Computed values

Formula, Symmetry, Case, Method, Remark, Result
amorphous InGaZnO4 quenched at 270 K/ps, -, "O vacancy (charge +1; the missing O was bonded to 2 In, 1 Ga and 1 Zn; nearest metals Ga at 1.9 Å, Zn at 2.0 Å, In at 2.2 Å, In at 2.3 Å and In at 3.7 Å)", HSE06 on r2SCAN geometries, not checked against measurements; a learned potential made the glass; it may ionize in a larger cell; this form is never the stable one in HSE06, "rms EPR linewidth ΔB_rms (whole pattern, In, Ga and H hyperfine structure) 196.6 mT; root-mean-square width of the entire electron spin resonance spectrum arising from indium, gallium and hydrogen hyperfine interactions (neglecting the nucleus that broadens it most) 97.7 mT; spin-density participation ratio normalised to a cell of about 170 atoms 0.116"
gas-phase reaction B(SiMe3)Cl2 → BCl2 + SiMe3, -, -, a collision-limit estimate on r2SCAN-D4//PBE0-D3(BJ), not checked against measurements, "maximum possible log10 k∞ at 200 °C, k∞ in s⁻¹ -19.2; maximum possible log10 k∞ at 300 °C, k∞ in s⁻¹ -12.7; maximum possible log10 k∞ at 400 °C, k∞ in s⁻¹ -8.1"
pristine Si(001)(2×1), -, "band of the scissor of PH2 bonded to Ge (one mode per cell) at the reacting site after the step PH3(g) → PH2* + H* (at the two atoms of one dimer (bare Ge and bare Ge)), computational cell 2.4 nm² in area", rev-vdW-DF2, not checked against measurements; the product may have lower forms, surface-normal component of the infrared intensity per cell 0.7 km/mol
intermediate in the aqueous cleavage of the Nb-N bond of NbO(OH)2-NHNbO(OH)2 (a cluster model of the oxidised surface of a nitride of Nb) by HF, -, "3 further explicit waters, etchant at 1 mol/L, a path on which the metal first binds the new group; at this point: with the bond whole and a new group other than water on the metal", ωB97M-V/SMD//B3LYP-D4, -, Nb-N Wiberg bond order (bond to the leaving group) 0.39; partial charge on the central Nb from IAO population analysis 1.83 e; leaving-nitrogen IAO charge -0.96 e; Wiberg bond index of the newly formed Nb–F bond 0.58
cubic AlAs, F-43m, "Fe substituting for Al at the (110) antiphase boundary, after shear displacement parallel to the boundary plane, starting from the ideal structure, defect charge q = 0", HSE06 on r2SCAN geometries, not checked against measurements, "ΔE_seg (site adjacent to the fault plane, nearest position, negative = segregation favored) -0.309 eV"
"polar orthorhombic (Pca21) HfO2 with Al on 6.25% of the cation sites, Si on 3.12% of the cation sites and compensating vacancies on 1.56% of the O sites", -, "stress-free, one quasi-random Hf29Al2SiO63 cell, single domain, axis 1 the long one and 3 along the polarization as counted from fluorite", r2SCAN+rVV10, "not checked against measurements; uncertain, as one strain is very soft", d33 piezoelectric coefficient -4.1 pm/V; d31 piezoelectric coefficient -6.8 pm/V; d32 piezoelectric coefficient -1.1 pm/V; d15 piezoelectric coefficient -25.4 pm/V; d24 piezoelectric coefficient 9.8 pm/V
intermediate in the aqueous oxidation of the Si-Ge bond of SiF3-GeH3 (a cluster model of SiGe) by HO2⁻, -, "3 further explicit waters, etchant at 1 mol/L, multistep oxidation; at this point: adduct", ωB97M-V/SMD//B3LYP-D4, -, Si-Ge Wiberg bond order (bond to the leaving group) 0.84; partial charge on the central Si from IAO population analysis 1.68 e; leaving-germanium IAO charge 0.11 e; Wiberg bond index of the newly formed Si–O bond 0.56
an adatom of H on free-standing monolayer WSe2 (2H) under 4% biaxial tension, -, -, hybrid DFT (HSE06), depends on the cell's size; the same atoms are lower as another defect; such values missed their lab check, (0/+) thermodynamic transition level above the valence band edge 0.90 eV; (0/+) thermodynamic transition level below the conduction band edge 0.58 eV; position of the +1/0 defect transition level relative to E_vac -4.69 eV; (−/0) thermodynamic transition level above the valence band edge 1.57 eV; (−/0) thermodynamic transition level below the conduction band edge -0.09 eV; position of the 0/-1 defect transition level relative to E_vac -4.02 eV